With r²SCAN+rVV10, we obtain for NbSeCl3 (P2/c) a ΔH_f of -1.40 eV per atom.
Calculations on AgCuGaF6 (C2/c) with r²SCAN yield a ΔH_f of -2.14 eV per atom.
With r²SCAN+rVV10, we obtain for AsCs2K (No. 194) a ΔH_f of -0.48 eV per atom.
With r²SCAN, we obtain for La2Pd4GeP3 (P-4m2) a ΔH_f of -1.03 eV per atom.
With r²SCAN, we obtain for C3Mo4Ni3Sc2 (No. 15) a ΔH_f of -0.27 eV per atom.
With r²SCAN, we obtain for Sc8Ge3BiTe4 (R-3m) a ΔH_f of -1.16 eV per atom.
Calculations on AuGaLa4 (No. 11) with r²SCAN yield a ΔH_f of -0.48 eV per atom.
Calculations on As7Er2Ni12 (No. 174) with r²SCAN yield a ΔH_f of -0.56 eV per atom.
Calculations on S2SeZr2 (No. 12) with r²SCAN yield a ΔH_f of -1.77 eV per atom.
With r²SCAN+rVV10, we obtain for BiCdSb (No. 1) a ΔH_f of 0.06 eV per atom.
Calculations on Cs4NaRbSb2 (No. 187) with r²SCAN+rVV10 yield a ΔH_f of -0.54 eV per atom.
With r²SCAN+rVV10, we obtain for Sr3Sb2 (P-3m1) a ΔH_f of -1.23 eV per atom.